Computed values

Crystal  Space group  Case  Functional  Remark  Result
In4Te2SeS  R3m  Al substituting for In (site 1 of 4), 1 in 16  r2SCAN+D3(BJ)  -  substitution energy E_sub -0.10 eV
SrCo2Ga5  Immm  -  r2SCAN meta-GGA  -  N(E) within ~0.2 eV of E_F 0.558 states/eV per atom
EuFCl(100) slab  P4/nmm, no. 129  10.1 Å film  HSEsol  -  net spin moment 2.33 μ_B/atom
Bi₃Sb₅P₆Se₂  Cm, no. 8  -  HSE06 hybrid DFT  doubtful: it relaxed to a cell whose proportions differ from the given one's by over 8%  heat of formation 0.08 eV/atom
AuPt₅V₄(110) slab  P4/mmm, no. 123  5.7 Å film  DFT (PBEsol)  -  N(E) within ~0.2 eV of E_F 0.970 states/eV per atom
Sn₂BaGe₂  I4/mmm, no. 139  neutral antisite Ge on the Sn sublattice (Ge_Sn), 25-atom cell  HSE12  -  N(E) within ~0.4 eV of E_F 0.314 states/eV per atom
V2TiMoO8  Cmm2  -  r2SCAN+rVV10  -  N(E) within ~0.4 eV of E_F 0.336 states/eV per atom; spin polarization around the Fermi energy 93.56 %; maximum spin magnetic moment on a single atom 1.307 μ_B
CaSr₂AsPO₈  R3m, no. 160  -  DFT-LDA  -  average electron effective mass 0.47 mₑ
Au2Al  Cmc21  -  r2SCAN meta-GGA  -  cell parameter a 3.376 Å; lattice constant b 8.893 Å; unit-cell edge length c 6.885 Å
Cs2Sr2AsBi  P4mm  neutral As interstitial, 24-atom cell  evGW0@r2SCAN  -  calculated width of the largest electronic gap close to E_F 0.963 eV; calculated gap between the highest occupied and lowest unoccupied levels 0.963 eV
GaZn₂Ag(110) slab  P4/mmm, no. 123  7.2 Å film  DFT (PBEsol)  -  N(E) within ~0.2 eV of E_F 0.289 states/eV per atom
AlGa₃In₄Sb₈  Pm, no. 6  Zn substitutional on Ga (Zn_Ga) (site 1 of 3), 1 in 6  r2SCAN meta-GGA  -  substitution energy E_sub 0.36 eV
Ru₄VSc₃(110) slab  P4/mmm, no. 123  10.9 Å film  r2SCAN meta-GGA  -  N(E) within ~0.2 eV of E_F 0.571 states/eV per atom
MgTi2C  R-3m  (11-20) surface, 9.2 Å film  AM05  -  N(E) within ~0.2 eV of E_F 0.846 states/eV per atom
Ga₄Zn₃AuY₂  P4̄m2, no. 115  -  r2SCAN meta-GGA  -  cell parameter a 4.152 Å; unit-cell edge length c 10.62 Å
GaSbS₂  R3̄m, no. 166  -  r2SCAN meta-GGA  -  calculated band gap 0.00 eV
CoRuSc₄(100) slab  I422, no. 97  6.3 Å film  N12  doubtful: it includes the strain energy of another functional's geometry  surface energy γ 1.44 J/m2
Sr₄PSbI₂  P2/m, no. 10  Sn substitutional on Sb (Sn_Sb), 1 in 4  r2SCAN meta-GGA  -  cell parameter a 8.199 Å; lattice constant b 4.640 Å; unit-cell edge length c 8.368 Å; mean dopant–neighbour distance over the 6 closest atoms 3.238 Å; per-atom volume change ΔV/V_0 0.202 %
La2CuZn4Ga3  P-4m2  neutral H interstitial, 30-atom cell, from the pure elements  SCAN+rVV10  doubtful: it includes the strain energy of another functional's geometry  E_f -0.50 eV
Ni₄PdCo₂Fe  P4̄m2, no. 115  -  r2SCAN+rVV10  -  N(E) within ~0.4 eV of E_F 0.777 states/eV per atom; spin polarization around the Fermi energy -64.77 %; maximum spin magnetic moment on a single atom 3.050 μ_B
Ga₃Y₁₀As₃  P6̄2m, no. 189  neutral antisite Ga on the Y sublattice (Ga_Y) (8-fold site), 32-atom cell  DFT-LDA  -  N(E) within ~0.4 eV of E_F 0.768 states/eV per atom
Pt₂Sn₃S₁₀  C2/m, no. 12  Cl substitutional on S (Cl_S) (site 1 of 5), 1 in 30  rVV10  -  substitution energy E_sub -0.28 eV
SnTiSc₂N  P4/mmm, no. 123  -  DFT (PBEsol)  -  N(E) within ~0.4 eV of E_F 0.794 states/eV per atom; Voigt–Reuss–Hill shear modulus 75.19 GPa; E_Hill 189.2 GPa; elastic constant C11 220.3 GPa; elastic constant C12 61.00 GPa; elastic constant C13 86.29 GPa
NiCaN  P4₂/mmc, no. 131  -  DFT (PBEsol)  -  N(E) within ~0.4 eV of E_F 0.470 states/eV per atom